At the HSE06 (partly with r2SCAN force constants) + T-matrix and Boltzmann transport level, Ga on Be's site in wurtzite BeO (P63mc) (charge +1, no free-carrier scattering, averaged over directions) (remark: the same calculation in r2SCAN missed its lab check on dopants that give free carriers; the defect's scattering is probably a little low) shows a lattice thermal conductivity (LTC) with 1 × 10^17 defects/cm^3 at T = 300 K of 382 W m-1 K-1, a κ<sub>ph</sub> (T = 300 K, n<sub>def</sub> = 1 × 10¹⁸ cm⁻³) of 376 W m-1 K-1, a k<sub>L</sub> (300 K, defect conc. 1e19 cm⁻³) of 332 W m-1 K-1, a lattice thermal conductivity (LTC) with 1 × 10^20 defects/cm^3 at T = 300 K of 183 W m-1 K-1 and a κ<sub>L</sub> at 300 K with 1 × 10²¹ defects/cm³ of 50.3 W m-1 K-1. At the PBEsol (partly with r2SCAN force constants) + T-matrix and Boltzmann transport level, a germanium atom occupying an indium lattice site in InAs (indium monoarsenide) (defect charge +1, concentration 1e20 cm⁻³, carrier-phonon scattering not included) (remark: the same calculation in r2SCAN missed its lab check on dopants that give free carriers; the defect's scattering is probably a little low; the host's gap nearly or wholly closes in this functional) shows a κ<sub>lat</sub> at 300 K with the defect modeled as a pure force-constant perturbation of 17.2 W m-1 K-1. At the PBEsol (partly with r2SCAN force constants) + T-matrix and Boltzmann transport level, a boron interstitial in Ge (germanium) (defect charge +1, concentration 1e20 cm⁻³, carrier-phonon scattering not included) (remark: the same calculation in r2SCAN missed its lab check on dopants that give free carriers; from a small supercell, whose images affect the defect strongly; the host's gap nearly or wholly closes in this functional; the force constants are rough) shows a lattice thermal conductivity κ<sub>L</sub> at 300 K for a boundary mean free path of 20 nm of 5.37 W m-1 K-1, a lattice thermal conductivity κ<sub>L</sub> at 300 K for a boundary mean free path of 100 nm of 9.87 W m-1 K-1 and a lattice thermal conductivity κ<sub>L</sub> at 300 K for a boundary mean free path of 1000 nm of 18.2 W m-1 K-1. According to r2SCAN + T-matrix and Boltzmann transport, N on Ge's site in zinc-blende GeSi (F-43m) (ordered model, charge -1, N relaxed off the site, no free-carrier scattering) (remark: this method missed its lab check on dopants that give free carriers; rough, as it's largely extrapolated to long waves; the real, disordered material conducts heat much less well; its structure depends on the supercell's size) has a κ<sub>L</sub> at 300 K with 1 × 10²¹ defects/cm³ of 9.11 W m-1 K-1. At the PBEsol (partly with r2SCAN force constants) + T-matrix and Boltzmann transport level, a nitrogen interstitial in zinc-blende boron monophosphide (F-43m, cubic) (defect charge +1, concentration 1e20 cm⁻³, carrier-phonon scattering not included) (remark: the same calculation in r2SCAN missed its lab check on dopants that give free carriers; from a small supercell, whose images affect the defect strongly) shows a lattice thermal conductivity κ<sub>L</sub> at 300 K for a boundary mean free path of 20 nm of 25.8 W m-1 K-1, a lattice thermal conductivity κ<sub>L</sub> at 300 K for a boundary mean free path of 100 nm of 55.5 W m-1 K-1 and a lattice thermal conductivity κ<sub>L</sub> at 300 K for a boundary mean free path of 1000 nm of 94.3 W m-1 K-1. At the HSE06 (partly with r2SCAN force constants) + T-matrix and Boltzmann transport level, Nb on Al's site in α-Al2O3 (R-3c) (charge -1, 3 unpaired electrons, no free-carrier scattering, 1e20 defects/cm³, averaged over directions) (remark: the same calculation in r2SCAN missed its lab check on dopants that give free carriers; the defect's scattering is probably a little low; leaves out scattering by the defect's spin or reorientation) shows a lattice thermal conductivity κ<sub>L</sub> at 300 K for a boundary mean free path of 20 nm of 10.4 W m-1 K-1, a lattice thermal conductivity κ<sub>L</sub> at 300 K for a boundary mean free path of 100 nm of 15.8 W m-1 K-1 and a lattice thermal conductivity κ<sub>L</sub> at 300 K for a boundary mean free path of 1000 nm of 22.6 W m-1 K-1. According to HSE06 (partly with r2SCAN force constants) + T-matrix and Boltzmann transport, a zirconium atom occupying a carbon lattice site in 4H-carborundum (zirconium shifted off the quasicubic carbon position in the 4H phase, net charge +1, 1 unpaired electron, scattering by free carriers omitted, mean over crystal directions) (remark: the same calculation in r2SCAN missed its lab check on dopants that give free carriers; the defect's scattering is probably a little low; leaves out scattering by the defect's spin or reorientation; from a small supercell, whose images affect the defect strongly) has a lattice thermal conductivity (LTC) with 1 × 10^17 defects/cm^3 at T = 300 K of 466 W m-1 K-1, a κ<sub>ph</sub> (T = 300 K, n<sub>def</sub> = 1 × 10¹⁸ cm⁻³) of 431 W m-1 K-1, a k<sub>L</sub> (300 K, defect conc. 1e19 cm⁻³) of 302 W m-1 K-1 and a lattice thermal conductivity (LTC) with 1 × 10^20 defects/cm^3 at T = 300 K of 140 W m-1 K-1. At the PBEsol (partly with r2SCAN force constants) + T-matrix and Boltzmann transport level, an arsenic atom occupying an oxygen lattice site in monoclinic gallia (three-coordinate oxygen site (two Ga_tet neighbors), defect charge -1, As relaxed off-center, electron–phonon scattering not included, 1 × 10²⁰ defects per cm³, cell setting with b < c < a) (remark: the same calculation in r2SCAN missed its lab check on dopants that give free carriers; the defect's scattering is probably a little low) shows a lattice thermal conductivity κ<sub>lat</sub> in the [100] direction at 300 K of 10.1 W m-1 K-1, a lattice thermal conductivity along the b axis at 300 K of 15.3 W m-1 K-1 and a κ<sub>lat</sub> normal to the ab plane at 300 K of 12.8 W m-1 K-1.